Simulation summary

Formula, System, Method, Remark, Result
wurtzite BeO with Zn on 41.7% of the cation sites, "stress-free, one quasi-random Be28Zn20O48 cell, single domain", DFT (LDA), not checked against measurements, elastic constant C11 305 GPa; elastic constant C12 136 GPa; elastic constant C13 122 GPa; elastic constant C33 348 GPa; elastic constant C44 78 GPa
wurtzite GaN with Ca on 12.5% of the cation sites and Ti on 12.5% of the cation sites, "stress-free, one quasi-random Ga36Ca6Ti6N48 cell, single domain", DFT (r2SCAN), not checked against measurements, elastic constant C11 277 GPa; elastic constant C12 130 GPa; elastic constant C13 105 GPa; elastic constant C33 271 GPa; elastic constant C44 75 GPa
polar orthorhombic (Pca21) Hf0.5Zr0.5O2 with Ge on 6.25% of the cation sites, "stress-free, one quasi-random Hf15Zr15Ge2O64 cell, single domain, axis 1 the long one and 3 along the polarization as counted from fluorite", hybrid DFT (HSE06), not checked against measurements, elastic constant C11 258 GPa; elastic constant C22 388 GPa; elastic constant C33 388 GPa; elastic constant C23 131 GPa; elastic constant C13 67 GPa; elastic constant C12 103 GPa
polar orthorhombic (Pca21) HfO₂ with Y on 6.25% of the cation sites and Nb on 6.25% of the cation sites, "stress-free, one quasi-random Hf28Y2Nb2O64 cell, single domain, axis 1 the long one and 3 along the polarization as counted from fluorite", DFT (r2SCAN), not checked against measurements, elastic constant C11 363 GPa; elastic constant C22 403 GPa; elastic constant C33 396 GPa; elastic constant C23 130 GPa; elastic constant C13 105 GPa; elastic constant C12 138 GPa
polar orthorhombic (Pca21) HfO2 with Be on 3.12% of the cation sites and compensating vacancies on 1.56% of the O sites, "(111) film at 0% biaxial strain, one quasi-random Hf31BeO63 cell, single domain, axis 1 the long one and 3 along the polarization as counted from fluorite", DFT-PBEsol, not checked against measurements, elastic constant C11 360 GPa; elastic constant C22 370 GPa; elastic constant C33 358 GPa; elastic constant C23 119 GPa; elastic constant C13 112 GPa; elastic constant C12 143 GPa
wurtzite-type AlN with boron substituted on 8.33% and yttrium on 8.33% of the cation sites, "stress-free, one quasi-random Al40B4Y4N48 cell, single domain", r²SCAN+rVV10, not checked against measurements, elastic constant C11 334 GPa; elastic constant C12 129 GPa; elastic constant C13 120 GPa; elastic constant C33 328 GPa; elastic constant C44 102 GPa
wurtzite Al0.75Sc0.25N with Hf on 8.33% of the cation sites and C on 8.33% of the anion sites, "stress-free, one quasi-random Al32Sc12Hf4C4N44 cell, single domain", DFT (LDA), not checked against measurements, elastic constant C11 307 GPa; elastic constant C12 165 GPa; elastic constant C13 138 GPa; elastic constant C33 209 GPa; elastic constant C44 107 GPa
In-doped wurtzite GaN with In on 33.3% of cation sites, "(0001) film at +3% biaxial strain, one quasi-random Ga32In16N48 cell, single domain", DFT-PBEsol, not checked against measurements, elastic constant C11 247 GPa; elastic constant C12 83 GPa; elastic constant C13 83 GPa; elastic constant C33 259 GPa; elastic constant C44 77 GPa